CoRu₄Mo in R3, biaxial ε∥ = +0.8%, (0001) plane by DFT-PBEsol -> N(E) within ~0.2 eV of EF 1.185 states/eV per atom, strain energy per atom 3.119 meV per atom, mean biaxial stress (tension positive) 4.668 GPa
InRhHf₄ in P4/mmm by DFT-PBEsol -> minimum optical phonon frequency ω_min at the Γ point (imaginary modes negative) 57.04 cm^-1